First-principles data

We ran r²SCAN+rVV10 on LiCeSb₂ [#129] and found that its mean Bader basin volume (Li) is 3.8 Å³, its mean Bader basin volume (Ce) is 22.6 Å³ and its mean Bader basin volume (Sb) is 37.6 Å³.

We ran r²SCAN+U on delafossite EuCuO₂ and found that its plasma frequency is 0.42 eV, its rms Fermi velocity is 1.06 ×10⁵ m/s, its resistivity times mean free path is 312 ×10⁻¹⁶ Ω m², its lowest plasma frequency is 0.40 eV, its highest plasma frequency is 0.47 eV and its resistivity times mean free path along best axis is 266 ×10⁻¹⁶ Ω m².